| compound | symmetry | functional | remark | result |
|---|---|---|---|---|
| tetragonal BaTe3(001) on a cubic Ge(100) substrate | - | r2SCAN+rVV10 | - | interfacial work of separation 0.710 J/m²; smallest cross-interface atomic separation 2.55 Å; interfacial dipole 0.418 eV |
| cubic YAg(110) on a trigonal Ge2Sb2Te5(0001) substrate | - | r2SCAN+rVV10 | this method failed a lab check: work of separation | interfacial work of separation 1.32 J/m² |
| hexagonal YSi2(10-10) on a cubic SnF3(100) substrate, coincidence cell 2 | - | r2SCAN+rVV10 | this method failed a lab check: work of separation | interfacial work of separation 0.371 J/m² |
| YLa3O6(11-23) surface | R-3 | DFT-r2SCAN | - | surface energy 1.03 J/m² |
| orthorhombic Si2N2O(010)/orthorhombic Ag2SO4(001) heterointerface, coincidence cell 2 | - | r2SCAN+rVV10 with HSE06 band edges | - | valence band discontinuity ΔE_v (positive if higher in Si2N2O) -0.556 eV; conduction band discontinuity ΔE_c (positive if higher in Si2N2O) 2.93 eV |
| P6/mmm ScB2(10-11) on Pnma Rb2ZnCl4(010) | - | r2SCAN+rVV10 with HSE06 band edges | this method failed a lab check: a barrier's change between two metals on one substrate | electron injection barrier 1.09 eV; hole injection barrier 4.88 eV |
| Fm-3m Na2Se(111) on F-43m InP(111)B, fit 2 | - | r2SCAN+rVV10 | - | interfacial work of separation 0.730 J/m²; smallest cross-interface atomic separation 2.65 Å; interfacial dipole -1.85 eV |
| YLaO3 | Ibca | DFT-r2SCAN | the crystal is unstable | energy liberated by reaction with solid Al 0.54 eV per Al atom |
| orthorhombic NiSi(111) on a tetragonal Bi2O2Se(101) substrate, coincidence cell 2 | - | r2SCAN+rVV10 | this method failed a lab check: work of separation | interfacial work of separation 1.24 J/m² |
| tetragonal MoSi2(001) contact to rhombohedral SrZrN2(10-14) | - | r2SCAN+rVV10 with HSE06 band edges | this method failed a lab check: a barrier's change between two metals on one substrate | electron injection barrier 0.00383 eV; hole injection barrier 1.14 eV |
| cubic FeCo(110) on a trigonal Si3N4(10-10) substrate | - | r2SCAN+rVV10 | this method failed a lab check: work of separation | interfacial work of separation 2.37 J/m² |
| tetragonal Ta2Ni(110) on a tetragonal Ba2TiSi2O8(100) substrate | - | r2SCAN+rVV10 | this method failed a lab check: work of separation | interfacial work of separation 2.00 J/m² |
| amorphous Si0.7Ta0.3O1.84N0.2 on GaN | - | DFT-r2SCAN | a learned potential made the glass | ρ (insulator) 3.90 g/cm^3; ε_∞ of the gate dielectric 2.78 |
| 1L-ZrS3/1L-SnSe2 | - | HSE06 with r2SCAN's spin-orbit shift | - | theoretical E_g(SnSe2) 1.45 eV; theoretical E_g(ZrS3) 2.01 eV |
| monoclinic ZnSiO3(100) on a trigonal SrGeTeO6(0001) substrate | - | r2SCAN+rVV10 | - | interfacial work of separation 1.90 J/m²; smallest cross-interface atomic separation 1.99 Å; interfacial dipole 3.31 eV |
| orthorhombic SnS(100) on a rhombohedral Ga2O3(10-11) substrate | - | r2SCAN+rVV10 | - | interfacial work of separation 0.723 J/m²; smallest cross-interface atomic separation 2.16 Å; interfacial dipole -1.15 eV |
| Cu(111) contact to 1L-InSe | - | r2SCAN+rVV10 with HSE06 band edges | this method failed a lab check: a barrier's change between two contacts, against spectra | electron injection barrier 0.264 eV; hole injection barrier 2.15 eV |
| ReSc3O | C2/m | DFT-r2SCAN | - | r²SCAN adhesion energy per unit area on magnesium (0001) 1.01 J/m²; specific interfacial energy in contact with magnesium (0001) using the r2SCAN functional 0.91 J/m²; r2SCAN wetting ratio with Mg(0001) 0.828 |
| tetragonal CoPt(001) on a tetragonal YSi2(103) substrate | - | r2SCAN+rVV10 | - | interfacial work of separation 4.07 J/m²; smallest cross-interface atomic separation 2.35 Å; work function difference (CoPt minus YSi2) 0.959 eV |
| Pt2Ge/Cd2SeTe(001) | - | DFT-r2SCAN | - | specific interface energy γ_i 0.673 J/m² |
| P63/mmc Cr2AlC(0001) on Fm-3m HfO2(111) | - | r2SCAN+rVV10 with HSE06 band edges | this method failed a lab check: a barrier's change between two metals on one substrate | electron injection barrier 1.64 eV; hole injection barrier 3.79 eV |
| orthorhombic Sb2S3(100)/orthorhombic BaTiO3(010) heterointerface | - | r2SCAN+rVV10 with HSE06 band edges | - | valence band discontinuity ΔE_v (positive if higher in Sb2S3) 1.64 eV; conduction band discontinuity ΔE_c (positive if higher in Sb2S3) -0.0897 eV |
| P6/mmm SrAg5(11-21) on R-3c RhF3(01-12) | - | r2SCAN+rVV10 | this method failed a lab check: work of separation | interfacial work of separation 2.31 J/m² |
| Ti5Ge3 on CdTe(001) | - | r2SCAN with HSE06 band edges | this method failed a lab check: a barrier's change between two contacts on one III–V crystal; this method failed a lab check: a barrier's change between two nitrides or other such compounds on Si or Ge | electron injection barrier 0.431 eV; hole injection barrier 0.812 eV |
| TiSi2(010) (Fddd) on a hexagonal NbSi2(0001) substrate, coincidence cell 2 | - | r2SCAN+rVV10 | - | interfacial work of separation 4.31 J/m²; smallest cross-interface atomic separation 2.35 Å; work function difference (TiSi2 minus NbSi2) 0.282 eV |
| P-4m2 AlInAs2(100) [zincblende (110)] on P3121 GeO2(10-11) | - | r2SCAN+rVV10 with HSE06 band edges | - | valence band discontinuity ΔE_v (positive if higher in AlInAs2) 3.60 eV; conduction band discontinuity ΔE_c (positive if higher in AlInAs2) -0.435 eV |
| hexagonal YCo5(0001) on a cubic NiMnSb(111) substrate | - | r2SCAN+rVV10 | - | interfacial work of separation 3.99 J/m²; smallest cross-interface atomic separation 2.35 Å; work function difference (YCo5 minus NiMnSb) 0.868 eV |
| I-42d CdSnP2(110) on R-3m RbNdSe2(10-11) | - | r2SCAN+rVV10 with HSE06 band edges | 4f levels left out | valence band discontinuity ΔE_v (positive if higher in CdSnP2) 0.891 eV; conduction band discontinuity ΔE_c (positive if higher in CdSnP2) -0.419 eV |
| ReRh gate electrode on a-Al2O3 | - | DFT-r2SCAN | a learned potential made the glass | Φ_m,vac (separated metal slab) 4.51 eV; rigid work of separation 1.51 J/m² |
| rhombohedral Bi2Te3(0001)/cubic CeO2(111) heterointerface | - | r2SCAN+rVV10 with HSE06 band edges | - | valence band discontinuity ΔE_v (positive if higher in Bi2Te3) 1.71 eV; conduction band discontinuity ΔE_c (positive if higher in Bi2Te3) -1.51 eV |
| orthorhombic Gd3NbO7(111)/orthorhombic CsS(011) heterointerface | - | r2SCAN+rVV10 with HSE06 band edges | 4f levels left out | valence band discontinuity ΔE_v (positive if higher in Gd3NbO7) -1.35 eV; conduction band discontinuity ΔE_c (positive if higher in Gd3NbO7) 0.210 eV |
| orthorhombic perovskite-structured LaInO3(100)–Pb(111) interface | - | r2SCAN+rVV10 with HSE06 band edges | - | electron injection barrier 1.18 eV |